## film of cubic ZnS(110) on PbS(110)
r²SCAN+rVV10 results
interfacial work of separation: 0.393 J m-2
shortest interatomic distance across the interface: 2.35 Å
interfacial dipole: 1.10 eV

## film of Bi₂Te₂Se(0001) on Bi₂GeTe₄(0001)
r²SCAN+rVV10 results
interfacial work of separation: 0.311 J m-2
shortest interatomic distance across the interface: 3.90 Å
interfacial dipole: -0.0363 eV